| Compound | Space group | Theory | CIE L* | a* coordinate in CIELAB color space | Yellowness (b*) | C* value in CIELAB color space |
|---|---|---|---|---|---|---|
| tetragonal HfOSc2Zr | P4/mmm | DFT-r2SCAN | 79 | 0.00 | 4 | 4 |